Task: estimate the r²SCAN+rVV10 result for antipolar orthorhombic (Pbca) Hf0.5Zr0.5O2 with Ba on 6.25% of the cation sites and compensating vacancies on 3.12% of the O sites (clamped to the polar phase's (111) plane at 0% biaxial strain, in its own lowest orientation, one quasi-random Hf15Zr15Ba2O62 cell).
Answer: effective coordination number of barium 7.1, d_mean(Ba), bond length 2.635 Å, effective coordination number of hafnium 6.6, d_mean(Hf), bond length 2.127 Å, effective coordination number of zirconium 6.5 and d_mean(Zr), bond length 2.143 Å

Task: estimate the r²SCAN+rVV10 result for the antipolar Pbca phase of ZrO2 with Ba substituted on 6.25% of the cation sites and 3.12% of the O sites vacant for charge compensation (Zr30Ba2O62 SQS supercell, one configuration, matched to the polar phase's (111) plane at +2% biaxial strain, own lowest-energy orientation).
Answer: effective coordination number of barium 7.4, d_mean(Ba), bond length 2.659 Å, effective coordination number of zirconium 6.4, d_mean(Zr), bond length 2.151 Å, effective coordination number of oxygen 3.2 and d_mean(O), bond length 2.152 Å